formula; space group; theory; average DOS within approximately ±0.2 eV of the Fermi level [states/eV per atom]; Fermi-surface average of v_F [10⁵ m/s]; elastic modulus C11 [GPa]; elastic modulus C12 [GPa]; elastic modulus C44 [GPa]
K; Fm-3m; vdW-DF2; 0.703; 8.295; 4.66; 6.33; 3.63